Calculated properties

[HSE06] NiCr5O9 [P-3]: largest sphere-integrated Cr moment magnitude = 2.45 Bohr magnetons, largest sphere-integrated Ni moment magnitude = 1.68 Bohr magnetons
[r²SCAN] Ca2MgIr3Ge4 [P-4m2]: ρλ product along the least favorable axis = 34.5 ×10⁻¹⁶ Ω m²